Calculated properties

(11-20)-oriented Pb2SSe surface (R-3m, #166), 8.5 Å film / PBE / ionization potential 4.56 eV
Ag, (111) film, about 7 Å thick, with Co for the outermost Ag / WC / magnetic moment 1.26 μB/atom
(1 0 0)-oriented Cd4HgS5 surface (I-4m2, #119), 8.4 Å film / PET-OMAD-S (machine-learned potential) / surface energy 0.37 J/m2
Al2AsP (P3m1), (11-20) surface, 7.8 Å film / HSE06@PBE / theoretical smallest direct gap 2.443 eV